Calculated properties

compound  case  theory  Ni-P distance [Å]
gaseous Ni(PMe3)⁻  doublet, in loosely held pieces, anion of: (trimethylphosphine)nickel  ωB97X-D3(BJ)  4.699